Calculated properties

Calculations on the (10-10) surface plane of Pd3Ni3Ge2Si [P-62m, no. 189] (film thickness 5.4 Å) with DFT-PBEsol yield a work function of 4.7 eV.
With hybrid DFT (HSE06), we obtain for the (3 1 1) surface plane of ScRh3 [Pm-3m, no. 221] (film thickness 5.8 Å) (remark: doubtful: it includes the strain energy of another functional's geometry) a surface energy of 2.3 J/m2.
With DFT (r2SCAN), we obtain for TaTi3Ru4Ni4Pt4 [Immm, no. 71] a density of 13.25 g/cm³, a mean distance to the nearest neighbour of 2.619 Å, a lattice constant a of 7.286 Å, a lattice constant b of 7.563 Å, a lattice constant c of 7.934 Å and a mean distance from Ta to its 12 nearest neighbours of 2.694 Å.
With r²SCAN+rVV10, we obtain for a neutral vacant La site in Mg2LaZn4 [I4/mmm, no. 139] (28-atom simulation cell, with respect to the elemental phases) a defect formation energy of 2.1 eV.
With DFT-PBEsol, we obtain for Ni4B4ClF19 [C2, no. 5] (remark: not the ground state) a theoretical gap between filled and empty levels of 0.417 eV.
Calculations on ScPdP [P-62m, no. 189] with hybrid DFT (HSE06) (remark: doubtful: it includes the strain energy of another functional's geometry) yield an energy of formation of -1.4 eV/atom.
With DFT-PBEsol, we obtain for Ti2MnCo6As6 [R-3] a net moment of 0.2 μB/atom.
With r²SCAN+rVV10, we obtain for the (0 1 0) surface plane of HgZn4SeTe4 [Cm, no. 8] (film thickness 6.4 Å) an ionization energy of 5.5 eV.
Calculations on the (10-10) surface plane of Y3MnAl3Ge2 [P-62m, no. 189] (film thickness 6.0 Å) with PBEsol+DMFT (remark: not the ground state) yield a largest lasting moment of a d shell in the paramagnet of 2.876 μB and a largest instantaneous moment of a d shell of 3.165 μB.
Calculations on the (100) surface of Ta4W4Mo3 [C2/m] (14.3 Å film) with DFT (r2SCAN) yield a mean distance to the nearest neighbour of 2.673 Å, a distance between the film's outermost nuclei of 12.72 Å and a shortest distance between two atoms of 2.578 Å.
With MS1, we obtain for L12 PtNi3 [Pm-3m, no. 221] a density of states within about 0.4 eV of the Fermi level of 1.011 states/eV per atom, a spin polarisation near the Fermi level of -67.91 % and a largest spin moment on one atom of 0.949 μB.
Calculations on Sn incorporated on the Ge sublattice in A15 Cr3Ge (1 in every 8 substituted) with DFT-PBEsol yield a density of states within about 0.4 eV of the Fermi level of 0.769 states/eV per atom.
With r²SCAN+rVV10, we obtain for N incorporated on the O sublattice (next to 3 Sn) in Mn2Sn3O8 [C2/m, no. 12] (1 in every 16 substituted) a net spin moment of the cell of 19 μB and a largest spin moment on one atom of 4.241 μB.
Calculations on Mo incorporated on the vanadium sublattice in V2PtSi2 [P4/mbm, no. 127] (1 in every 12 substituted) with DFT-PBEsol yield a lattice constant a of 6.190 Å, a lattice constant c of 3.472 Å, a mean distance from the doped site to its 6 nearest neighbours of 2.547 Å and a change in volume per atom of 0.595 %.
Calculations on Cs substituting for Ba in Ba2Au3AgGa4 [C222] (1 in 6) with DFT-PBEsol yield a substitution energy of 2.2 eV.
With DFT-PBEsol, we obtain for Cs2Li2CdHgSe4 [C222, no. 21] a bulk modulus of 25 GPa.
Calculations on the (0 1 0) surface plane of TiFeSi [Pnma, no. 62] (film thickness 5.8 Å) with DFT-PBEsol yield a work function of 4.6 eV.
With DFT (LDA), we obtain for a neutral vacant Pd site in Ca2PtPdSn4 [Amm2, no. 38] (32-atom simulation cell, with respect to the elemental phases) (remark: doubtful: it includes the strain energy of another functional's geometry) a defect formation energy of 2.0 eV.
Calculations on the (0 1 0) surface plane of strontium carbonate [P21/m, no. 11] (film thickness 7.6 Å) with hybrid DFT (HSE06) yield a theoretical smallest direct gap of 5.441 eV.
With DFT-PBEsol, we obtain for Mn incorporated on the Hf sublattice in AlB2-type hafnium diboride (1 in every 8 substituted) a density of states within about 0.4 eV of the Fermi level of 0.149 states/eV per atom, a net spin moment of the cell of 3.201 μB and a largest spin moment on one atom of 2.956 μB.
With DFT (r2SCAN), we obtain for FrPbSb [C2/m] a lattice constant a of 14.58 Å, a lattice constant b of 4.639 Å, a lattice constant c of 9.290 Å, a density of 6.809 g/cm³, a mean distance to the nearest neighbour of 3.366 Å and a β of the conventional cell of 121.0 °.
Calculations on the (1 1 0) surface plane of K2Pd3Te4 [Fmmm, no. 69] (film thickness 11.4 Å) with DFT (r2SCAN) yield a surface energy of 0.6 J/m2.
With DFT-PBEsol, we obtain for the (1 0 0) surface plane of Co5Ag3 [Imm2, no. 44] (film thickness 6.6 Å) a density of states within about 0.2 eV of the Fermi level of 1.144 states/eV per atom, a spin polarisation near the Fermi level of -69.71 % and a largest spin moment on one atom of 1.923 μB.
Calculations on S substituting for N in Ti3Zn3N [Fd-3m] (1 in 4) with DFT (r2SCAN) yield a lattice constant a of 11.55 Å, a mean distance from the doped site to its 6 nearest neighbours of 2.330 Å and a change in volume per atom of 4.003 %.
With hybrid DFT (HSE06), we obtain for a neutral Pb vacancy in Sr2PbGe2 [Cmmm] (30-atom cell, from the pure elements) (remark: doubtful: it includes the strain energy of another functional's geometry) a defect formation energy of 1.0 eV.
With DFT (r2SCAN), we obtain for KNaPtTe2 [Cmc21, no. 36] a lattice constant a of 3.988 Å, a lattice constant b of 12.27 Å and a lattice constant c of 12.38 Å.
With DFT (r2SCAN), we obtain for Nb3VGa2C2 [P3m1, no. 156] a lattice constant a of 3.091 Å and a lattice constant c of 13.36 Å.
With HSEsol, we obtain for Y2Co2Zn [P4/mbm, no. 127] a density of states within about 0.4 eV of the Fermi level of 0.543 states/eV per atom.
Calculations on Bi incorporated on the Sn sublattice (next to 2 Si and 2 Sn) in Sn4Ge3Si5 [Pm, no. 6] (1 in every 8 substituted) with DFT (r2SCAN) (remark: doubtful) yield a substitution energy of 0.8 eV.
With DFT-PBEsol, we obtain for the (010) surface of CoPt6Ni5 [Cmmm] (5.7 Å film) a density of states within about 0.2 eV of the Fermi level of 1.608 states/eV per atom, a spin polarisation near the Fermi level of -38.57 % and a largest spin moment on one atom of 2.041 μB.
With DFT-PBEsol, we obtain for CdHg3Se3Te [R3m, no. 160] an elastic constant C44 of 12.06 GPa, a Poisson's ratio (Hill average) of 0.369, a longitudinal speed of sound in a polycrystal of 3.002 km/s, a transverse speed of sound in a polycrystal of 1.368 km/s and an elastic Debye temperature of 147.4 K.
With hybrid DFT (HSE06), we obtain for the (100) surface of LaCuRhGe2 [I-4m2] (6.3 Å film) a density of states within about 0.2 eV of the Fermi level of 0.403 states/eV per atom.